First-principles data

With r2SCAN, we obtain for TiNb3Ga2N2 [P3m1] a mean Bader basin volume (Ti) of 9.6 Å³, a mean Bader basin volume (Nb) of 14.1 Å³, a mean Bader basin volume (Ga) of 18.3 Å³ and a mean Bader basin volume (N) of 10.3 Å³.
Calculations on Mg4Ir7P6 [Im-3m] with r2SCAN yield a unscreened plasma energy of free electrons of 2.66 eV, a lowest plasmon of 22.54 eV, a sunlight absorbed by an opaque piece of 54 %, a daylight through a 10 nm film of 20 % and a mean interband ε2 from 800 to 2500 nm of 14.